Calculated properties

pristine TiN(100), reaction hexyne → C6H9* + H* (by C-H scission, on the surface's metal atoms; hexyne = 3-hexyne), 1.16 nm² cell, gas at 10 Pa by transition-state theory on rev-vdW-DF2//r2SCAN+rVV10 (remark: this method missed its lab check on sticking probabilities; assumes that the H is carried off) → log10(r_net / s⁻¹) per site at 150 °C, competing reactions neglected -4.1, log10(r_net / s⁻¹) per site at 250 °C, competing reactions neglected -3.4, log10(r_net / s⁻¹) per site at 350 °C, competing reactions neglected -2.8, log10(r_net / s⁻¹) per site at 450 °C, competing reactions neglected -2.4
dried non-crystalline SiO2 featuring exposed, strained Si sites and free OH groups at an areal density of 1.4 nm⁻², reaction RuO4 → RuO3* + O* (opening one of the surface's Si-O bonds), 1.45 nm² cell, gas at 10 Pa by transition-state theory on optB88-vdW//r2SCAN+rVV10 (remark: r2SCAN+rVV10 missed its lab check on sticking probabilities; a higher saddle may lie on the way; an unconfirmed saddle; one patch of a glass that a learned potential made; the product can fall back, so it assumes a further step that takes 1 s; the slab has a lower form; with estimated vibrations) → log10(r_net / s⁻¹) per site at 150 °C, competing reactions neglected -8.7, log10(r_net / s⁻¹) per site at 250 °C, competing reactions neglected -9.6, log10(r_net / s⁻¹) per site at 350 °C, competing reactions neglected -10.1, log10(r_net / s⁻¹) per site at 450 °C, competing reactions neglected -10.5
a-HfO2 with an OH site density of 6.7 sites/nm², reaction O-H* + HfCp(NMe2)3 → O-Hf(C5H5)(NMe2)2* + HNMe2 (HfCp(NMe2)3 = (cyclopentadienyl)tris(dimethylamido)hafnium) at a full inhibitor layer of iodoethane (bound by EtI → C2H5* + I*; 1.7 per nm²), 1.19 nm² cell, gas at 10 Pa by transition-state theory on rev-vdW-DF2//r2SCAN+rVV10 (remark: not checked against measurements; a spectator ligand has slipped on or left its metal; from a constrained structure, not a true saddle; one patch of a glass that a learned potential made; with estimated vibrations) → log10(r_net / s⁻¹) per site at 150 °C, competing reactions neglected -6.4, log10(r_net / s⁻¹) per site at 250 °C, competing reactions neglected -6.5, log10(r_net / s⁻¹) per site at 350 °C, competing reactions neglected -6.6
NH2/OH/NH-terminated amorphous Si2N2O (1.7, 3.4 and 3.4 groups/nm², respectively), reaction N-H* + PH2(tBu) → N-PH(tBu)* + H2 (PH2(tBu) = (tert-butyl)phosphine), 1.18 nm² cell, gas at 10 Pa by transition-state theory on ωB97M-V//r2SCAN+rVV10 (remark: r2SCAN+rVV10 missed its lab check on sticking probabilities; its edge-sharing tetrahedra may be unusually reactive; one patch of a glass that a learned potential made; the slab has a lower form; with estimated vibrations) → log10(r_net / s⁻¹) per site at 150 °C, competing reactions neglected -23.7, log10(r_net / s⁻¹) per site at 250 °C, competing reactions neglected -19.3, log10(r_net / s⁻¹) per site at 350 °C, competing reactions neglected -16.3, log10(r_net / s⁻¹) per site at 450 °C, competing reactions neglected -14.1